Calculated properties

[DFT (PBEsol)] zinc-blende CdS (F-43m), +2% biaxial strain in the (001) plane: calculated band gap = 0.79 eV [experiment: unstrained CdS (sphalerite, F-43m): band gap = 2.4 eV]